First-principles data

Q: What does r²SCAN+rVV10 give for HCOOH on a distorted clean cubic TaN(100) surface (undissociated, 0.65 molecules/nm²) (remark: the thin slab distorts; the surface is metastable, as it has a lower form; at best metastable, as a reacted form is lower in r2SCAN+rVV10)?
A: The minimum O-Ta distance between adsorbate O and surface Ta is 2.09 angstrom, the minimum C-N distance between adsorbate C and surface N is 1.46 angstrom, the maximum adsorption-induced C–O bond length change is 0.205 angstrom, the maximum adsorption-induced O–H bond length change is -0.002 angstrom and the maximum adsorption-induced C–H bond length change is 0.000 angstrom.